rMS-RPBEl predicts that SrH2PbO2Br2 (Cm) has a heat of formation of -1.42 eV atom⁻¹.
HSE gives ordered Sn0.125Ge0.125Si0.75 (Pmm2, orthorhombic) (pressure: 1 GPa) (remark: without LO-TO splitting) an ω_max(Γ) of 500 cm^-1.
HSE predicts that PdIr2Si2 (P-3m1) has a heat of formation of -0.69 eV atom⁻¹.
r²SCAN predicts that SrPdO3 (C2/m, monoclinic) has a minimum distance from Pd to its nearest neighbors of 1.995 angstrom and a longest Pd–neighbour distance in the first coordination sphere of 2.024 angstrom.